wurtzite-structure AlN containing 8.33 at.% calcium and 8.33 at.% zirconium relative to total cations, (0001) film under +1% biaxial strain, one quasirandom Al₄₀Ca₄Zr₄N₄₈ supercell, lowest of the unconstrained polarization-reversal paths found, 48 f.u. reversed by DFT (LDA) (remark: not checked against measurements) → switching barrier 66.8 meV per formula unit
clean Ru(0001) surface, gain peak (mostly the antisymmetric deformation of CH3 bonded to Pt) in the infrared difference spectrum (after less before, reacting groups only, field normal to the surface, 20 cm-1 line width) of the step Pt(MeCp)Me3 → C9H15Pt* + H* (Pt(MeCp)Me3 dissociates at a C-H bond of the ring's methyl), 1.0 nm² supercell by r2SCAN+rVV10 (remark: such values missed their lab check in r2SCAN+rVV10; the product may have lower forms) → harmonic wavenumber 1446 cm-1
gas-phase silylation Ni(CH2CHCH2)Cp + Si2Cl6 → Ni(SiCl3)Cp + SiCl3CH2CHCH2 by transition-state theory with Eckart tunneling on ωB97M-V//ωB97X-D3(BJ) (remark: not checked against measurements; needs a change of spin, so may be far slower; another path, which needs no crossing of spins, may set the rate; a far lower saddle may exist) → log10 of the rate constant in cm³ molecule⁻¹ s⁻¹ (100 °C, triplet path, high-pressure limit) -26.5, log10 of the rate constant in cm³ molecule⁻¹ s⁻¹ (200 °C, triplet path, high-pressure limit) -24.0, log10 of the rate constant in cm³ molecule⁻¹ s⁻¹ (300 °C, triplet path, high-pressure limit) -22.4, log10 of the rate constant in cm³ molecule⁻¹ s⁻¹ (400 °C, triplet path, high-pressure limit) -21.3
amorphous SiO₂ surface model (OH coverage = 4.1 nm⁻²), band of the rock of CH3 bonded to N (mixed with the rock of CH3 bonded to C; the lower in wavenumber of 2 such; 3 modes per cell) at the reacting site before the step O-H* + (O)2Hf(NEtMe)2* → (O)3Hf(NEtMe)* + HNEtMe (earlier: Hf(NEtMe)4 binds at O-H and loses NEtMe as HNEtMe, then the grafted group loses NEtMe as HNEtMe to another O-H), 1.5 nm² supercell by r2SCAN+rVV10 (remark: not checked against measurements; one small patch, and a learned potential made the glass) → infrared intensity (per cell, field normal to the surface) 8.1 km/mol
a free-standing (111) film of 5 cation layers cut from polar orthorhombic (Pca21) HfO2, polar axis c, 1×2 cell, with 1 × (O²⁻ added on the positive face and O²⁻ taken off on the negative face) per 90 Å² cell by PBEsol on r2SCAN+rVV10 geometries (remark: not checked against measurements) → energy change from the bare film (per pair of charges put on the faces, negative if favorable) -0.953 eV, vacuum level at the polarization's positive face minus that at its negative face 0.37 eV
the reaction Rh(CH2CHCH2)(CO)2* → Rh(CH2CHCH)(CO)2* + H* on Rh(111) precovered with 7.9 O per nm², 1.01 nm² cell by RPBE//rev-vdW-DF2 (remark: the layer rearranges into a higher form than its reference, and a lower one may exist; the barrier may be too high, as the path starts above the reactants' lowest state; the search may have missed a lower arrangement of the layer) → activation barrier from the adsorbed reactant 1.78 eV
ZrAl₃ intermetallic in I4/mmm, D0_23, relaxed (001)[110] shear by RPBE → true shear stress (at 19% shear strain) 11.3 GPa, true shear stress (at 21% shear strain) 11.0 GPa, true shear stress (at 24.5% shear strain) 10.0 GPa
cubic Y₂O₃, point defect Sb(Y), Y site in a shell of 6 O, mean radius 2.28 Å, charge states +2 and +1 with net moments of 0 μB and 1 μB respectively by hybrid DFT (HSE06) (remark: one charge is never the lowest (negative U); the host also self-traps holes; such barriers missed their lab check, and real ones can be far lower) → classical capture barrier from the configuration-coordinate curves (hole capture at charge +1) 0.65 eV, Marcus capture barrier (hole capture at charge +1) 0.81 eV
amorphous In-Ga-Zn-O (In:Ga:Zn = 4:1:1), O atom (neighbours Ga at 1.82 Å (which has 4 O), In at 2.10 Å (4 O), In at 2.14 Å (5 O); 2.39 Å from the defect) at an O vacancy (charge 0; the missing O was bonded to 2 In and 1 Ga; nearest metals Ga at 1.6 Å, In at 1.8 Å, In at 2.5 Å, In at 3.3 Å and In at 3.5 Å) by HSE06 ΔSCF on r2SCAN geometries (remark: not checked against measurements; a learned potential made the glass) → core-level O 1s binding-energy shift (relative to its element's mean in the defect-free film) 0.31 eV
O vacancy with 2 N in place of 2 O beside it near the interface of amorphous HfO₂ on amorphous In₃GaZn₂O₈, 0.1 Å into the a-HfO₂ from interface 1 by hybrid DFT (HSE06) (remark: one site in one model; a metastable level; the glass itself may hold the carrier; involves a charge at which two N have bonded as N2 or its anion; the defect moves or rebonds away from this site; an unsure charge correction; this method missed its lab check) → transition level above valence band of amorphous In3GaZn2O8 (+5/+4) 1.69 eV
the reaction CuI* → Cu* + I* on Al/Cu-terminated θ-CuAl2(101) by rev-vdW-DF2 (remark: this method puts whole depositions too far uphill) → reaction energy (each species adsorbed separately) -0.10 eV
Se at the site of a nitrogen dangling bond with three Ga neighbours, near the interface of SiO₂ grown on the polar faces of Al₀.₂₅Ga₀.₇₅N, in the Al₀.₂₅Ga₀.₇₅N, 1.1 Å away from interface 2 with SiO₂, nitrogen face (000-1) by HISS (remark: one site in one model; shallow levels aren't counted; the defect moves or rebonds away from this site) → stable charge with the Fermi level at the VBM of Al0.25Ga0.75N 2 e, stable charge with the Fermi level at the CBM of Al0.25Ga0.75N 0.00 e
HCl-adsorbed a-InGaZnO₄ (12.0 HCl/nm², initially bare surface), surface unit cell of 1.16 nm² by r2SCAN+rVV10 (remark: a rebuilt layer, which a real surface needn't reach; one patch of a glass that a learned potential made) → lowest unoccupied level of the slab's upper half (relative to vacuum) -4.14 eV
zinc blende AlSb, point defect Agᵢ by r2SCAN+rVV10 (remark: a lower state may be missing; the guest may have taken a host atom's site) → unpaired electrons (charge -1) 0.0
3C-SiC, point defect Siᵢ, spin-polarized, total moment 1 μB at charge state +3 and 2 μB at charge state +2 by hybrid DFT (HSE06) (remark: the spin is unsure; depends on the cell's size; such values missed their lab check) → emission width at 0 K (electron capture at charge +3) 0.26 eV
NH₂/NH-terminated a-Si₃N₄ (4.3 NH₂ nm⁻², 4.3 NH nm⁻²), etch step (*N)2Si(OH)2 + H2O(g) → (*N)Si(OH)3 + *NH (H2O breaking the Si-N back bond, with a neighbouring group of the surface as the proton's relay; once the site has reacted with 1 H2O), attack on the 1.74 Å bond of the Si with pre-reaction bonds to O (1.65, 1.66 Å) and N (1.74, 1.74 Å), in a cell of 1.16 nm² by rev-vdW-DF2//r2SCAN+rVV10 (remark: r2SCAN+rVV10 missed its lab check on barriers; its edge-sharing tetrahedra may be unusually reactive; one patch of a glass that a learned potential made; one site of one small amorphous model; the surface is metastable, as it has a lower form) → activation barrier (from the adsorbed state) 1.40 eV, transition-state energy (relative to the separated reactants) 0.71 eV, reverse barrier 1.57 eV, overall barrier (largest rise from any state to a later one) 1.40 eV